Computed values

the reaction RhO(CH2CHCHCH2)* → Rh(CH2CHCHCH2)* + O* on Rh(100) by harmonic transition-state theory on rev-vdW-DF2 (remark: this method missed its lab check on barriers) -> log10 of the forward rate constant in s⁻¹ (200 °C) 10.8, log10 of the forward rate constant in s⁻¹ (300 °C) 11.3, log10 of the forward rate constant in s⁻¹ (400 °C) 11.6, log10 of the backward rate constant in s⁻¹ (300 °C, per site at unit coverages) 10.4
bare Si(111), with adatoms and rest atoms (2×2), surface Si atom (bonded to 3 Si, and to Cl of the adsorbate; 1.2 Å below the adsorbate-free surface's top heavy atom) beside reacted MoO2Cl2 (split into ClMoO2 (on Si) and Cl (on Si)), coverage 0.65 per nm² by r²SCAN on r²SCAN+rVV10 geometries (remark: the real surface's full reconstruction is left out; other products may be lower) -> Bader charge of Si (ground state) 0.52 e
zinc-blende Si0.5Ge0.5 (space group F-43m), phosphorus–vacancy defect pair (P_Si–Va_Ge), an ordered alloy, net spin 0 μB at charge -1 and 1 μB at charge -2 by HISS (remark: the same atoms are lower as another defect; this method missed its lab check) -> transition level above valence band (-1/-2) 1.25 eV, transition level below conduction band (-1/-2) 0.10 eV
quartz (SiO2) (space group P3221), gallium–germanium defect pair (Ga_Si–Ge_Si), charge 0, spin 1/2, about C1 symmetry, nucleus: Si with 4 O at 1.60 to 1.62 Å, 3.97 Å from the atom with the most spin by HSE06 hybrid DFT (remark: HSE06, which gave the structure, may spread the hole too far; the isotropic part lacks core polarization) -> principal ²⁹Si hyperfine value (smallest in size) 1.47 MHz, principal ²⁹Si hyperfine value (middle in size) 2.59 MHz, principal ²⁹Si hyperfine value (largest in size) 2.80 MHz